Relaxed structures from a DFT study of an N vacancy near the interface of pseudomorphic Al0.25Ga0.75N on GaN(0001)

They can include metastable forms and reference structures, such as a clean host or a free molecule. Learned potentials proposed many of the starting structures, and made any amorphous part.

A reaction's end (Al20Ga140HN159, charge +2), relaxed in r2SCAN:
320
Lattice="12.7344 0 0 0 11.0283 0 0 0 25.7721" pbc="T T T"
N -0.001 1.837 0.717
N 3.183 1.835 0.673
N 6.368 1.837 0.717
N 9.551 1.835 0.67
N 1.59 4.591 0.72
N 4.777 4.591 0.719
N 7.958 4.591 0.717
N 11.145 4.591 0.717
N 0 7.349 0.672
N 6.367 7.349 0.671
N 3.184 7.351 0.719
N 9.552 7.351 0.715
N 1.593 10.105 0.717
N 4.774 10.105 0.715
N 7.961 10.105 0.715
N 11.141 10.105 0.716
Ga 1.596 0.918 1.331
Ga 4.771 0.917 1.329
Ga 7.965 0.918 1.331
Ga 11.137 0.918 1.332
Ga -0.001 3.672 1.344
Ga 3.184 3.667 1.333
Ga 6.369 3.672 1.343
Ga 9.552 3.666 1.33
Ga 1.586 6.434 1.332
Ga 4.781 6.433 1.332
Ga 7.955 6.434 1.33
Ga 11.147 6.433 1.332
Ga -0.001 9.181 1.333
Ga 3.184 9.188 1.343
Ga 6.368 9.182 1.331
Ga 9.551 9.187 1.344
N 1.593 0.913 3.295
N 4.775 0.913 3.292
N 7.964 0.914 3.293
N 11.142 0.915 3.295
N 0.001 3.671 3.305
N 3.185 3.669 3.301
N 6.371 3.671 3.305
N 9.554 3.668 3.293
N 1.591 6.43 3.299
N 4.78 6.43 3.299
N 7.96 6.431 3.293
N 11.146 6.43 3.296
N 0.001 9.183 3.296
N 3.185 9.186 3.303
N 6.369 9.184 3.293
N 9.553 9.186 3.301
Ga 0 1.829 3.917
Ga 3.185 1.826 3.915
Ga 6.371 1.827 3.912
Ga 9.553 1.833 3.923
Ga 1.592 4.592 3.913
Ga 4.78 4.591 3.914
Ga 7.967 4.593 3.913
Ga 11.142 4.592 3.917
Ga 0 7.349 3.922
Ga 3.186 7.349 3.915
Ga 9.553 7.348 3.919
Ga 6.373 7.35 3.919
Ga 1.591 10.103 3.92
Ga 4.779 10.103 3.919
Ga 7.961 10.104 3.919
Ga 11.144 10.105 3.921
N 0.002 1.829 5.886
N 3.185 1.823 5.883
N 6.371 1.823 5.879
N 9.554 1.833 5.887
N 1.593 4.59 5.893
N 4.783 4.587 5.894
N 7.972 4.594 5.879
N 11.146 4.591 5.886
N 0.003 7.346 5.891
N 3.187 7.348 5.888
N 6.374 7.349 5.884
N 9.556 7.347 5.884
N 1.593 10.101 5.886
N 4.779 10.102 5.885
N 7.963 10.102 5.884
N 11.146 10.103 5.886
Ga 1.59 0.907 6.507
Ga 4.78 0.908 6.505
Ga 7.965 0.908 6.507
Ga 11.142 0.909 6.51
Ga 3.185 3.656 6.465
Ga 6.392 3.658 6.473
Ga 9.557 3.669 6.507
Ga 12.727 3.663 6.487
Ga 1.595 6.435 6.49
Ga 4.784 6.439 6.491
Ga 7.966 6.431 6.506
Ga 11.143 6.429 6.51
Ga 0 9.186 6.511
Ga 3.187 9.189 6.508
Ga 6.372 9.188 6.51
Ga 9.554 9.185 6.51
N 1.591 0.908 8.473
N 4.774 0.914 8.474
N 7.964 0.911 8.472
N 11.145 0.913 8.475
N 6.407 3.65 8.454
N 0.002 3.664 8.485
N 3.19 3.657 8.467
N 9.563 3.672 8.474
N 1.602 6.426 8.492
N 4.785 6.42 8.47
N 7.964 6.431 8.472
N 11.148 6.427 8.475
N 0.002 9.179 8.476
N 3.187 9.182 8.479
N 6.368 9.185 8.476
N 9.554 9.185 8.476
Ga 4.826 4.557 8.936
Ga 1.593 4.581 8.965
Ga 0 1.815 9.105
Ga 3.179 1.811 9.101
Ga 6.374 1.814 9.091
Ga 9.553 1.831 9.101
Ga 7.982 4.6 9.09
Ga 11.141 4.598 9.104
Ga 12.728 7.349 9.103
Ga 3.2 7.357 9.096
Ga 6.379 7.352 9.1
Ga 9.556 7.352 9.104
Ga 1.589 10.098 9.103
Ga 4.781 10.104 9.106
Ga 7.963 10.104 9.103
Ga 11.144 10.103 9.105
H 3.873 5.257 10.601
N 4.598 4.661 11.028
N 0.004 1.841 11.064
N 3.151 1.838 11.059
N 9.546 1.845 11.058
N 6.34 1.855 11.054
N 7.951 4.612 11.055
N 11.164 4.599 11.064
N 0.014 7.326 11.062
N 3.194 7.323 11.072
N 6.384 7.372 11.062
N 9.559 7.352 11.065
N 1.583 10.097 11.062
N 4.769 10.117 11.068
N 7.957 10.124 11.063
N 11.15 10.108 11.065
Ga 1.573 0.893 11.718
Ga 4.758 0.926 11.719
Ga 7.96 0.925 11.709
Ga 11.129 0.917 11.713
Ga 6.437 3.646 11.708
Ga 9.559 3.671 11.711
Ga 12.726 3.66 11.715
Ga 11.141 6.436 11.719
Ga 1.59 6.467 11.749
Ga 7.972 6.452 11.719
Ga 3.175 9.206 11.705
Ga 6.376 9.219 11.717
Ga 9.55 9.197 11.701
Ga 12.729 9.186 11.717
Ga 3.029 3.622 11.758
Ga 4.831 6.562 11.81
N 6.337 3.695 13.614
N 12.732 3.683 13.641
N 3.176 9.189 13.643
N 9.543 9.198 13.642
N 1.612 0.933 13.666
N 4.73 0.944 13.665
N 11.104 0.943 13.663
N 7.976 0.951 13.66
N 3.153 3.642 13.678
N 9.538 3.649 13.659
N 1.557 6.445 13.675
N 4.808 6.468 13.71
N 7.923 6.46 13.668
N 11.167 6.454 13.667
N 6.362 9.163 13.668
N 12.728 9.152 13.666
Al 3.168 1.826 14.294
Ga 6.353 1.841 14.294
Al 9.542 1.844 14.279
Ga 12.725 1.832 14.3
Ga 1.57 4.598 14.331
Ga 4.756 4.602 14.301
Ga 7.951 4.609 14.295
Ga 11.127 4.604 14.298
Ga 3.175 7.369 14.323
Al 6.381 7.372 14.309
Ga 9.547 7.364 14.299
Al 12.717 7.357 14.29
Ga 1.582 10.107 14.303
Ga 4.77 10.112 14.3
Ga 7.956 10.12 14.297
Ga 11.134 10.113 14.296
N 3.175 1.842 16.172
N 9.543 1.843 16.163
N 6.358 1.883 16.235
N 12.727 1.879 16.241
N 4.795 4.58 16.238
N 7.916 4.58 16.235
N 11.166 4.579 16.24
N 6.365 7.359 16.183
N 9.546 7.392 16.243
N 12.73 7.354 16.17
N 1.617 10.094 16.245
N 4.737 10.096 16.243
N 7.984 10.098 16.241
N 11.107 10.095 16.241
N 1.551 4.581 16.259
N 3.175 7.392 16.255
Ga 1.589 0.924 16.864
Ga 4.762 0.927 16.861
Ga 7.959 0.929 16.857
Ga 11.127 0.925 16.859
Ga 3.176 3.669 16.869
Al 6.359 3.68 16.855
Ga 9.541 3.67 16.858
Al 12.722 3.677 16.862
Ga 1.576 6.442 16.875
Ga 4.778 6.441 16.866
Ga 7.95 6.44 16.865
Ga 11.142 6.44 16.862
Al 3.177 9.198 16.862
Ga 6.363 9.193 16.866
Al 9.545 9.195 16.854
Ga 12.727 9.186 16.863
N 6.36 3.679 18.737
N 12.727 3.677 18.742
N 3.179 9.193 18.743
N 9.545 9.193 18.738
N 1.619 0.94 18.809
N 4.737 0.941 18.807
N 7.985 0.942 18.804
N 11.104 0.94 18.805
N 3.178 3.64 18.811
N 9.544 3.641 18.804
N 1.554 6.454 18.815
N 4.803 6.453 18.81
N 7.922 6.453 18.809
N 11.171 6.454 18.808
N 6.362 9.156 18.811
N 12.729 9.154 18.808
Al 3.178 1.839 19.421
Ga 6.362 1.848 19.421
Al 9.545 1.841 19.416
Ga 12.728 1.846 19.423
Ga 1.579 4.593 19.426
Ga 4.777 4.594 19.425
Ga 7.947 4.593 19.422
Ga 11.141 4.594 19.423
Ga 3.179 7.362 19.425
Al 6.364 7.355 19.419
Ga 9.546 7.362 19.422
Al 12.728 7.355 19.422
Ga 1.592 10.107 19.424
Ga 4.765 10.109 19.424
Ga 7.961 10.11 19.421
Ga 11.131 10.108 19.42
N 3.18 1.838 21.304
N 9.547 1.839 21.301
N 6.364 7.353 21.303
N 12.731 7.353 21.305
N 6.364 1.877 21.372
N 12.731 1.876 21.374
N 1.555 4.576 21.375
N 4.804 4.577 21.375
N 7.922 4.576 21.372
N 11.171 4.577 21.373
N 3.18 7.39 21.375
N 9.547 7.391 21.372
N 1.621 10.091 21.374
N 4.739 10.091 21.374
N 7.989 10.092 21.372
N 11.106 10.091 21.372
Ga 1.595 0.923 21.981
Ga 4.766 0.923 21.98
Ga 7.962 0.924 21.979
Ga 11.132 0.923 21.979
Ga 3.18 3.668 21.982
Al 6.364 3.676 21.981
Ga 9.547 3.668 21.98
Al 12.73 3.676 21.981
Ga 1.582 6.437 21.981
Ga 4.779 6.438 21.981
Ga 7.949 6.437 21.979
Ga 11.145 6.437 21.98
Al 3.18 9.191 21.981
Ga 6.364 9.183 21.979
Al 9.547 9.191 21.979
Ga 12.73 9.183 21.98
N 1.625 0.938 23.935
N 4.739 0.938 23.935
N 7.992 0.938 23.933
N 11.106 0.938 23.933
N 3.182 3.635 23.936
N 9.549 3.635 23.934
N 6.365 3.675 23.872
N 12.732 3.675 23.872
N 1.555 6.452 23.936
N 4.808 6.452 23.936
N 7.923 6.452 23.934
N 11.176 6.452 23.934
N 6.365 9.149 23.933
N 12.732 9.149 23.934
N 3.181 9.189 23.872
N 9.549 9.189 23.87
Al 3.182 1.836 24.544
Ga 6.366 1.841 24.533
Al 9.549 1.836 24.542
Ga 12.732 1.841 24.533
Ga 1.586 4.591 24.535
Ga 4.778 4.591 24.535
Ga 7.954 4.591 24.533
Ga 11.144 4.592 24.533
Ga 3.182 7.355 24.534
Al 6.366 7.351 24.542
Ga 9.549 7.356 24.532
Al 12.733 7.351 24.543
Ga 1.593 10.105 24.533
Ga 4.77 10.105 24.532
Ga 7.961 10.106 24.532
Ga 11.137 10.106 24.533

A reaction's end (Al20Ga140HN159, charge +2), relaxed in r2SCAN:
320
Lattice="12.7344 0 0 0 11.0283 0 0 0 25.7721" pbc="T T T"
N 0 1.84 0.721
N 3.183 1.838 0.678
N 6.366 1.839 0.718
N 9.551 1.837 0.67
N 1.591 4.592 0.724
N 4.776 4.593 0.724
N 7.957 4.593 0.717
N 11.145 4.593 0.719
N 0 7.35 0.674
N 3.183 7.352 0.721
N 6.366 7.351 0.672
N 9.551 7.353 0.715
N 1.592 10.107 0.719
N 4.773 10.108 0.717
N 7.961 10.108 0.714
N 11.141 10.107 0.716
Ga 1.595 0.92 1.333
Ga 4.771 0.92 1.331
Ga 7.965 0.92 1.329
Ga 11.136 0.92 1.331
Ga -0.001 3.675 1.347
Ga 3.184 3.669 1.337
Ga 6.369 3.675 1.343
Ga 9.551 3.669 1.331
Ga 1.585 6.435 1.335
Ga 4.781 6.437 1.333
Ga 7.955 6.436 1.329
Ga 11.146 6.435 1.332
Ga 3.183 9.189 1.342
Ga 6.368 9.184 1.329
Ga 9.55 9.189 1.342
Ga 12.732 9.183 1.331
N 1.592 0.918 3.303
N 4.773 0.918 3.3
N 7.961 0.92 3.293
N 11.14 0.919 3.295
N 0.002 3.676 3.312
N 3.185 3.672 3.316
N 6.369 3.676 3.307
N 9.553 3.672 3.295
N 1.589 6.43 3.305
N 4.777 6.434 3.302
N 7.959 6.434 3.292
N 11.144 6.433 3.297
N 3.183 9.187 3.302
N 6.368 9.188 3.292
N 9.55 9.19 3.3
N 12.732 9.184 3.296
Ga 3.183 1.826 3.917
Ga 6.371 1.834 3.917
Ga 9.55 1.837 3.923
Ga 12.728 1.835 3.92
Ga 1.589 4.596 3.921
Ga 4.784 4.599 3.913
Ga 7.966 4.598 3.917
Ga 11.139 4.596 3.921
Ga 3.182 7.352 3.919
Ga 6.374 7.355 3.918
Ga 9.551 7.353 3.919
Ga 12.73 7.351 3.925
Ga 1.588 10.102 3.916
Ga 4.777 10.103 3.916
Ga 7.96 10.11 3.918
Ga 11.141 10.108 3.919
N 3.182 1.828 5.911
N 6.368 1.837 5.884
N 9.549 1.838 5.886
N 12.728 1.838 5.89
N 1.603 4.587 5.924
N 4.782 4.598 5.909
N 7.964 4.598 5.882
N 11.147 4.594 5.89
N 0.001 7.345 5.892
N 3.179 7.351 5.89
N 6.373 7.355 5.881
N 9.551 7.353 5.883
N 1.588 10.101 5.881
N 4.774 10.103 5.882
N 7.96 10.111 5.881
N 11.141 10.108 5.883
Ga 3.201 3.665 6.414
Ga 1.57 0.902 6.496
Ga 4.791 0.904 6.501
Ga 7.962 0.916 6.512
Ga 11.133 0.914 6.512
Ga 6.388 3.669 6.501
Ga 9.552 3.674 6.508
Ga 12.725 3.669 6.51
Ga 1.591 6.44 6.511
Ga 7.963 6.435 6.51
Ga 11.136 6.434 6.513
Ga 4.781 6.456 6.496
Ga 3.181 9.193 6.51
Ga 6.373 9.193 6.506
Ga 9.548 9.19 6.512
Ga 12.726 9.187 6.508
N 1.549 0.886 8.459
N 4.782 0.905 8.466
N 7.951 0.927 8.473
N 11.133 0.92 8.475
N 6.381 3.676 8.468
N 9.549 3.673 8.471
N 12.716 3.673 8.496
N 1.581 6.446 8.495
N 7.957 6.435 8.472
N 11.133 6.431 8.474
N 4.783 6.484 8.459
N 3.176 9.192 8.477
N 6.374 9.202 8.467
N 9.545 9.194 8.475
N 12.717 9.184 8.47
N 3.149 3.696 8.601
Ga 3.153 1.655 9.087
Ga 6.368 1.836 9.117
Ga 9.543 1.837 9.109
Ga 12.712 1.825 9.113
Ga 7.982 4.603 9.11
Ga 11.113 4.604 9.109
Ga 1.49 4.651 9.124
Ga 4.916 4.71 9.09
Ga 3.183 7.365 9.113
Ga 6.393 7.384 9.109
Ga 9.545 7.36 9.11
Ga 12.703 7.364 9.107
Ga 1.566 10.075 9.112
Ga 4.785 10.088 9.11
Ga 7.961 10.12 9.112
Ga 11.131 10.112 9.11
H 3.383 3.554 9.592
N 3.166 1.854 11.039
N 4.751 4.602 11.045
N 0.007 1.848 11.065
N 6.358 1.839 11.066
N 9.548 1.841 11.062
N 7.956 4.601 11.065
N 11.146 4.604 11.065
N 3.173 7.335 11.065
N 12.731 7.34 11.06
N 6.36 7.355 11.059
N 9.547 7.353 11.066
N 1.584 10.111 11.065
N 4.766 10.111 11.064
N 7.952 10.114 11.066
N 11.146 10.112 11.066
Ga 1.581 0.912 11.723
Ga 4.78 0.915 11.719
Ga 7.958 0.919 11.716
Ga 11.128 0.918 11.718
Ga 6.375 3.671 11.708
Ga 9.542 3.669 11.719
Ga 12.702 3.667 11.706
Ga 4.779 6.448 11.723
Ga 7.955 6.441 11.717
Ga 11.129 6.441 11.721
Ga 1.581 6.462 11.72
Ga 3.176 9.196 11.709
Ga 6.367 9.194 11.718
Ga 9.545 9.194 11.704
Ga 12.728 9.194 11.721
Ga 3.21 3.659 11.771
N 0.009 3.684 13.627
N 6.36 3.679 13.641
N 3.179 9.187 13.643
N 9.547 9.194 13.643
N 1.621 0.936 13.665
N 4.737 0.94 13.663
N 7.986 0.941 13.666
N 11.112 0.941 13.666
N 3.175 3.644 13.674
N 9.55 3.643 13.666
N 1.558 6.439 13.653
N 4.804 6.452 13.666
N 7.924 6.453 13.667
N 11.168 6.453 13.666
N 6.363 9.158 13.667
N 12.732 9.152 13.667
Al 3.179 1.824 14.293
Ga 6.366 1.839 14.298
Al 9.547 1.839 14.283
Ga 12.732 1.833 14.297
Ga 1.582 4.599 14.315
Ga 4.788 4.606 14.309
Ga 7.957 4.599 14.297
Ga 11.134 4.603 14.296
Ga 3.188 7.355 14.299
Al 6.369 7.357 14.284
Ga 9.544 7.358 14.298
Al 12.723 7.354 14.282
Ga 1.588 10.104 14.301
Ga 4.773 10.108 14.298
Ga 7.957 10.112 14.297
Ga 11.137 10.11 14.297
N 3.181 1.841 16.17
N 9.549 1.839 16.168
N -0.001 1.878 16.238
N 6.364 1.875 16.242
N 1.559 4.578 16.247
N 4.803 4.578 16.245
N 7.925 4.577 16.242
N 11.175 4.577 16.238
N 0.001 7.351 16.164
N 3.179 7.387 16.24
N 6.364 7.353 16.168
N 9.549 7.388 16.243
N 1.62 10.093 16.243
N 4.741 10.093 16.242
N 7.987 10.092 16.243
N 11.111 10.092 16.242
Ga 1.595 0.923 16.862
Ga 4.768 0.923 16.861
Ga 7.963 0.923 16.859
Ga 11.133 0.923 16.858
Ga 3.183 3.668 16.866
Al 6.367 3.675 16.856
Ga 9.548 3.668 16.858
Al 12.73 3.676 16.858
Ga 1.583 6.44 16.865
Ga 4.781 6.44 16.862
Ga 7.95 6.438 16.859
Ga 11.147 6.438 16.858
Al 3.181 9.192 16.854
Ga 6.365 9.184 16.859
Al 9.548 9.191 16.853
Ga 12.731 9.183 16.859
N 6.365 3.677 18.739
N 12.733 3.676 18.74
N 3.181 9.19 18.738
N 9.549 9.191 18.738
N 1.623 0.939 18.808
N 4.74 0.938 18.808
N 7.99 0.939 18.807
N 11.109 0.939 18.806
N 3.182 3.638 18.81
N 9.55 3.639 18.806
N 1.557 6.452 18.81
N 4.806 6.452 18.809
N 7.924 6.452 18.807
N 11.175 6.452 18.806
N 6.365 9.153 18.808
N 12.733 9.151 18.807
Al 3.182 1.838 19.42
Ga 6.366 1.845 19.42
Al 9.549 1.839 19.416
Ga 12.732 1.845 19.422
Ga 1.584 4.591 19.423
Ga 4.78 4.592 19.422
Ga 7.952 4.592 19.419
Ga 11.146 4.592 19.42
Ga 3.182 7.36 19.422
Al 6.366 7.353 19.417
Ga 9.549 7.36 19.418
Al 12.732 7.352 19.418
Ga 1.596 10.105 19.42
Ga 4.768 10.105 19.42
Ga 7.963 10.106 19.418
Ga 11.135 10.106 19.418
N 3.182 1.838 21.305
N 9.55 1.838 21.302
N -0.001 7.352 21.304
N 6.365 7.352 21.303
N -0.001 1.876 21.374
N 6.365 1.876 21.373
N 1.558 4.576 21.375
N 4.806 4.576 21.375
N 7.925 4.576 21.373
N 11.175 4.576 21.373
N 3.182 7.39 21.375
N 9.55 7.39 21.371
N 1.623 10.09 21.373
N 4.741 10.09 21.373
N 7.99 10.09 21.372
N 11.109 10.09 21.372
Ga 1.597 0.923 21.98
Ga 4.767 0.923 21.979
Ga 7.965 0.923 21.977
Ga 11.135 0.923 21.978
Ga 3.182 3.668 21.981
Al 6.366 3.676 21.98
Ga 9.55 3.668 21.977
Al 12.733 3.676 21.98
Ga 1.584 6.437 21.98
Ga 4.781 6.437 21.98
Ga 7.951 6.437 21.977
Ga 11.148 6.437 21.978
Al 3.182 9.19 21.98
Ga 6.366 9.182 21.977
Al 9.55 9.19 21.977
Ga 12.733 9.182 21.978
N 1.626 0.939 23.937
N 4.739 0.939 23.936
N 7.993 0.939 23.933
N 11.108 0.939 23.934
N 3.183 3.635 23.938
N 9.55 3.636 23.934
N 0 3.676 23.874
N 6.365 3.676 23.873
N 1.556 6.452 23.937
N 4.809 6.452 23.937
N 7.923 6.453 23.934
N 11.177 6.452 23.934
N -0.001 9.149 23.935
N 6.366 9.149 23.934
N 3.182 9.189 23.873
N 9.55 9.19 23.869
Ga -0.001 1.842 24.534
Al 3.183 1.838 24.545
Ga 6.367 1.842 24.532
Al 9.55 1.838 24.541
Ga 1.588 4.592 24.536
Ga 4.778 4.592 24.535
Ga 7.955 4.593 24.531
Ga 11.146 4.593 24.533
Al -0.001 7.351 24.543
Ga 3.183 7.355 24.534
Al 6.367 7.352 24.541
Ga 9.55 7.356 24.53
Ga 1.594 10.106 24.533
Ga 4.771 10.106 24.532
Ga 7.962 10.107 24.53
Ga 11.138 10.106 24.531

A reaction's end (Al20Ga140HN159, charge +2), relaxed in r2SCAN:
320
Lattice="12.7344 0 0 0 11.0283 0 0 0 25.7721" pbc="T T T"
N -0.001 1.842 0.72
N 3.182 1.84 0.674
N 6.366 1.841 0.715
N 9.55 1.839 0.67
N 1.589 4.597 0.725
N 4.775 4.595 0.72
N 7.956 4.595 0.715
N 11.144 4.595 0.72
N 0 7.353 0.678
N 3.181 7.355 0.724
N 6.365 7.353 0.671
N 9.55 7.355 0.716
N 1.592 10.11 0.72
N 4.772 10.11 0.717
N 7.959 10.11 0.713
N 11.14 10.11 0.717
Ga 1.595 0.924 1.333
Ga 4.77 0.924 1.331
Ga 7.962 0.923 1.33
Ga 11.135 0.924 1.331
Ga 3.183 3.671 1.335
Ga 6.367 3.676 1.342
Ga 9.548 3.67 1.331
Ga 12.733 3.677 1.346
Ga 1.585 6.438 1.337
Ga 4.78 6.437 1.332
Ga 7.953 6.436 1.329
Ga 11.144 6.437 1.332
Ga 3.183 9.193 1.344
Ga 6.367 9.187 1.329
Ga 9.548 9.192 1.34
Ga 12.732 9.187 1.332
N 1.592 0.922 3.299
N 4.772 0.923 3.296
N 7.959 0.922 3.292
N 11.139 0.923 3.295
N 0 3.678 3.313
N 3.18 3.676 3.305
N 6.365 3.677 3.302
N 9.549 3.675 3.294
N 1.588 6.437 3.316
N 4.776 6.435 3.302
N 7.955 6.434 3.291
N 11.142 6.435 3.301
N 3.183 9.192 3.308
N 6.366 9.191 3.292
N 9.548 9.193 3.299
N 12.731 9.191 3.3
Ga 3.183 1.837 3.926
Ga 6.368 1.838 3.92
Ga 9.547 1.839 3.923
Ga 12.732 1.835 3.922
Ga 1.591 4.592 3.919
Ga 4.777 4.593 3.92
Ga 7.958 4.596 3.918
Ga 11.136 4.593 3.919
Ga 3.191 7.358 3.913
Ga 6.371 7.357 3.918
Ga 9.543 7.356 3.914
Ga 12.723 7.359 3.916
Ga 1.59 10.113 3.918
Ga 4.78 10.114 3.917
Ga 7.957 10.113 3.918
Ga 11.136 10.114 3.917
N 0 1.841 5.892
N 3.181 1.841 5.894
N 6.367 1.838 5.883
N 9.547 1.839 5.885
N 1.59 4.606 5.923
N 4.774 4.592 5.89
N 7.957 4.596 5.883
N 11.14 4.592 5.889
N 3.188 7.356 5.909
N 6.369 7.356 5.88
N 9.545 7.356 5.878
N 12.726 7.357 5.91
N 1.59 10.112 5.885
N 4.778 10.113 5.882
N 7.957 10.111 5.882
N 11.137 10.113 5.882
Ga 1.589 6.452 6.408
Ga 1.59 0.921 6.513
Ga 4.781 0.921 6.509
Ga 7.957 0.918 6.512
Ga 11.134 0.922 6.509
Ga 3.192 3.672 6.51
Ga 6.372 3.671 6.512
Ga 9.542 3.672 6.512
Ga 12.722 3.672 6.509
Ga 4.796 6.426 6.498
Ga 7.957 6.432 6.506
Ga 11.117 6.426 6.496
Ga 3.188 9.211 6.503
Ga 6.37 9.193 6.51
Ga 9.544 9.193 6.51
Ga 12.727 9.212 6.501
N 1.59 0.909 8.476
N 4.781 0.92 8.471
N 7.957 0.917 8.473
N 11.134 0.921 8.471
N 3.192 3.66 8.493
N 6.367 3.671 8.477
N 9.547 3.672 8.474
N 12.722 3.659 8.494
N 4.815 6.415 8.46
N 7.957 6.423 8.466
N 11.098 6.415 8.458
N 3.19 9.204 8.47
N 6.368 9.187 8.473
N 9.547 9.187 8.475
N 12.724 9.207 8.466
N 1.594 6.394 8.606
Ga 3.191 1.807 9.107
Ga 6.373 1.835 9.111
Ga 9.542 1.837 9.109
Ga 12.725 1.806 9.109
Ga 1.591 4.474 9.117
Ga 4.791 4.586 9.113
Ga 7.959 4.591 9.11
Ga 11.121 4.586 9.113
Ga 3.344 7.414 9.091
Ga 6.398 7.355 9.11
Ga 9.516 7.354 9.112
Ga 12.564 7.421 9.086
Ga 1.59 10.105 9.116
Ga 4.797 10.125 9.111
Ga 7.956 10.113 9.111
Ga 11.12 10.127 9.11
H 1.573 6.639 9.603
N 0.006 7.331 11.039
N 3.176 7.329 11.047
N 0.01 1.838 11.064
N 3.172 1.841 11.06
N 6.364 1.833 11.067
N 9.552 1.835 11.061
N 4.756 4.597 11.066
N 7.961 4.596 11.066
N 11.155 4.597 11.064
N 6.364 7.35 11.06
N 9.552 7.347 11.065
N 1.589 10.103 11.066
N 4.772 10.107 11.065
N 7.956 10.108 11.066
N 11.149 10.106 11.065
Ga 1.592 0.91 11.721
Ga 4.782 0.916 11.72
Ga 7.96 0.916 11.715
Ga 11.132 0.916 11.719
Ga 3.206 3.654 11.719
Ga 6.374 3.666 11.707
Ga 9.544 3.664 11.718
Ga 12.713 3.657 11.705
Ga 4.789 6.43 11.724
Ga 7.957 6.432 11.719
Ga 11.13 6.43 11.724
Ga -0.001 9.196 11.721
Ga 3.184 9.198 11.709
Ga 6.37 9.188 11.716
Ga 9.546 9.19 11.705
Ga 1.591 6.468 11.775
N 0.012 3.681 13.627
N 6.364 3.675 13.643
N 3.182 9.183 13.642
N 9.551 9.19 13.643
N 1.622 0.93 13.666
N 4.741 0.937 13.666
N 7.99 0.937 13.667
N 11.114 0.937 13.666
N 3.172 3.644 13.653
N 9.554 3.64 13.665
N 1.56 6.443 13.677
N 7.928 6.45 13.668
N 4.806 6.45 13.667
N 11.174 6.451 13.666
N 0 9.147 13.664
N 6.366 9.154 13.667
Ga 0.002 1.829 14.296
Al 3.181 1.828 14.282
Ga 6.369 1.836 14.298
Al 9.549 1.836 14.283
Ga 1.591 4.585 14.316
Ga 4.782 4.597 14.298
Ga 7.958 4.595 14.297
Ga 11.138 4.598 14.296
Ga 3.2 7.358 14.311
Al 6.371 7.354 14.284
Ga 9.546 7.355 14.299
Al 12.719 7.355 14.294
Ga 1.591 10.103 14.301
Ga 4.777 10.108 14.298
Ga 7.959 10.11 14.296
Ga 11.139 10.107 14.297
N 3.182 1.841 16.164
N 9.551 1.837 16.168
N 0.001 1.877 16.238
N 6.366 1.873 16.242
N 1.56 4.576 16.247
N 4.803 4.576 16.24
N 7.928 4.576 16.242
N 11.177 4.575 16.238
N 0.001 7.35 16.171
N 3.182 7.386 16.246
N 6.366 7.351 16.169
N 9.552 7.386 16.243
N 1.622 10.091 16.243
N 4.742 10.091 16.242
N 7.989 10.09 16.243
N 11.113 10.09 16.242
Ga 1.598 0.923 16.859
Ga 4.769 0.922 16.858
Ga 7.965 0.921 16.858
Ga 11.135 0.923 16.858
Ga 3.185 3.666 16.865
Al 6.367 3.674 16.853
Ga 9.55 3.667 16.858
Al 12.732 3.674 16.858
Ga 1.584 6.437 16.867
Ga 4.784 6.436 16.863
Ga 7.952 6.436 16.859
Ga 11.147 6.435 16.861
Ga -0.001 9.184 16.863
Al 3.183 9.192 16.857
Ga 6.367 9.183 16.859
Al 9.55 9.19 16.853
N -0.001 3.676 18.74
N 6.365 3.676 18.737
N 3.182 9.19 18.74
N 9.55 9.19 18.738
N 1.624 0.938 18.806
N 4.74 0.938 18.806
N 7.991 0.938 18.807
N 11.11 0.938 18.806
N 3.182 3.638 18.809
N 9.551 3.639 18.806
N 1.558 6.451 18.811
N 4.807 6.452 18.809
N 7.925 6.452 18.808
N 11.175 6.451 18.808
N -0.001 9.152 18.809
N 6.366 9.152 18.808
Ga -0.001 1.844 19.421
Al 3.183 1.837 19.419
Ga 6.366 1.845 19.418
Al 9.55 1.838 19.416
Ga 1.585 4.591 19.423
Ga 4.781 4.591 19.422
Ga 7.952 4.591 19.418
Ga 11.147 4.591 19.421
Al -0.001 7.352 19.42
Ga 3.184 7.359 19.422
Al 6.367 7.352 19.417
Ga 9.55 7.359 19.419
Ga 1.597 10.106 19.421
Ga 4.769 10.106 19.42
Ga 7.964 10.106 19.418
Ga 11.135 10.106 19.42
N 3.182 1.839 21.304
N 9.551 1.839 21.302
N 0 7.352 21.305
N 6.366 7.352 21.303
N 0 1.877 21.374
N 6.366 1.876 21.372
N 1.558 4.577 21.375
N 4.807 4.577 21.374
N 7.925 4.576 21.372
N 11.175 4.577 21.374
N 3.182 7.39 21.375
N 9.55 7.39 21.373
N 1.624 10.091 21.374
N 4.741 10.091 21.373
N 7.991 10.091 21.372
N 11.109 10.091 21.373
Ga 1.597 0.923 21.98
Ga 4.768 0.923 21.978
Ga 7.965 0.923 21.976
Ga 11.135 0.923 21.978
Al -0.001 3.676 21.981
Ga 3.183 3.669 21.98
Al 6.366 3.676 21.978
Ga 9.55 3.669 21.977
Ga 1.584 6.437 21.981
Ga 4.781 6.437 21.979
Ga 7.951 6.437 21.977
Ga 11.148 6.437 21.979
Ga -0.001 9.183 21.979
Al 3.183 9.191 21.98
Ga 6.366 9.183 21.977
Al 9.55 9.191 21.978
N 1.625 0.94 23.936
N 4.739 0.94 23.934
N 7.993 0.94 23.932
N 11.107 0.94 23.934
N 3.182 3.637 23.937
N 9.55 3.637 23.934
N -0.001 3.677 23.874
N 6.365 3.677 23.871
N 1.556 6.454 23.938
N 4.808 6.454 23.936
N 7.923 6.454 23.934
N 11.177 6.454 23.936
N -0.001 9.15 23.937
N 3.182 9.19 23.873
N 6.365 9.151 23.934
N 9.55 9.191 23.87
Al 3.183 1.839 24.543
Ga 6.366 1.843 24.531
Al 9.55 1.839 24.54
Ga 12.733 1.843 24.533
Ga 1.587 4.594 24.536
Ga 4.778 4.593 24.533
Ga 7.954 4.593 24.53
Ga 11.145 4.594 24.533
Al -0.001 7.353 24.544
Ga 3.182 7.357 24.535
Al 6.366 7.353 24.541
Ga 9.55 7.357 24.531
Ga 1.594 10.108 24.534
Ga 4.771 10.108 24.532
Ga 7.961 10.108 24.529
Ga 11.137 10.108 24.532
